Simulation summary

We ran PBEsol on ordered Ta1.5Nb0.5O5 in P4mm, No. 99 and found that its electron effective mass m* is 0.39 m₀. When TlAsF6 (thallium hexafluoroarsenate) in R-3, No. 148 (lattice fixed to that of KAsF6) is calculated with LDA, the electron effective mass m* is 1.25 m₀. We ran PBEsol+D3(BJ) on Cd5ZnS5Se in P31m and found that its electron effective mass m* is 0.11 m₀. We ran r2SCAN on cubic BaCl2 in Fm-3m (+0.75% uniaxial strain along [001]) and found that its electron effective mass m* is 0.41 m₀. We ran LAK on YIn2AlN4 in Pm, No. 6 and found that its electron effective mass m* is 0.19 m₀. When Ge3Hf3N8 in P-6, No. 174 is calculated with PBEsol, the electron effective mass m* is 0.33 m₀. When Pb2ZrSnO6 in Pmm2 is calculated with r2SCAN, the electron effective mass m* is 0.35 m₀. When CuCNTe in R3m is calculated with r2SCAN, the electron effective mass m* is 0.65 m₀. When InGa4AlN6 in P3m1, No. 156 is calculated with mBJ, the electron effective mass m* is 0.28 m₀. When ScGa2AlN4 in P-42m is calculated with revPBE, the electron effective mass m* is 0.26 m₀. We ran PBE on LiInO2 (lithium indium oxide) in R-3m, No. 166 and found that its electron effective mass m* is 0.32 m₀. When a sheet of HfSe2 is calculated with PBE, the electron effective mass m* is 0.33 m₀. We ran PBEsol on NaAgCl2 in R3m, No. 160 and found that its electron effective mass m* is 0.37 m₀. When rorisite (CaFCl) in P4/nmm, No. 129 (+1.2% biaxial strain parallel to (100)) is calculated with PBE, the electron effective mass m* is 0.73 m₀. When ordered W0.75Mo0.25Te2 in Pmm2, No. 25 (+3% biaxial strain parallel to (010)) is calculated with rev-vdW-DF2, the electron effective mass m* is 0.58 m₀. When InGaS3 in R32, No. 155 is calculated with PBEsol, the electron effective mass m* is 0.07 m₀. When Ca2Ta2O7 in Fd-3m is calculated with PBEsol, the electron effective mass m* is 0.69 m₀. When ordered Mg0.2Zn0.8S in R3m, No. 160 (+3% equibiaxial strain in (0001), other strain components zero) is calculated with LDA, the electron effective mass m* is 0.17 m₀. We ran r2SCAN on KScSn2O6 in P4/mmm and found that its electron effective mass m* is 0.38 m₀. We ran PBEsol on K2H2OS in Pm and found that its electron effective mass m* is 0.45 m₀. We ran MS2 on LuGa2AlO6 in R3, No. 146 and found that its electron effective mass m* is 0.31 m₀. We ran r2SCAN on ordered LiTa0.5Nb0.5O3 in Fm-3m, No. 225 (remark: doubtful) and found that its electron effective mass m* is 0.43 m₀. We ran PBE on NaO (sodium peroxide) in Immm, No. 71 and found that its electron effective mass m* is 0.77 m₀. We ran PBE on GeO2 (germanium dioxide) in C2221, No. 20 and found that its electron effective mass m* is 0.49 m₀.